Simulation summary

formula  case  theory  remark  segregation energy at the most stable site, relative to a substitutional site in bulk Nb (negative = favorable segregation) [eV]
cobalt at the Σ5 (210)[001] symmetric tilt grain boundary in bcc niobium  one solute atom per 0.98 nm²  DFT (r2SCAN)  this method missed its lab check; the two sides sheared, so it depends on the coverage  -0.62